First-principles data

1. amorphous InGaZnO4 generated with a cooling rate of 270 K/ps, In atom (neighbours O at 2.12, 2.25, 2.26, 2.28 and 2.30 Å; H at 1.90 Å; nearest metal Ga at 2.99 Å; 1.9 Å from the defect) at interstitial H (charge -1; as H on metal; nearest metals In at 1.9 Å, In at 1.9 Å, Zn at 2.9 Å, Ga at 3.1 Å and Zn at 3.7 Å): LAK on r2SCAN geometries (remark: such values missed their lab check, which had only other elements; a learned potential made the glass; usually not the lowest form at this charge) quadrupole coupling constant C_Q of ¹¹⁵In -239 MHz, EFG asymmetry parameter η 0.64